Computed values

compound	space group	method	remark	mixing enthalpy with respect to P4/mmm Zr₂FePd and P4/mmm Sc₂FePd [meV/atom]
ZrScFePd	#139	vdW-DF-cx	doubtful: it includes the strain energy of another functional's geometry	-5.988
Zr₃ScFe₂Pd₂	#107	vdW-DF-cx	doubtful: it includes the strain energy of another functional's geometry	-2.329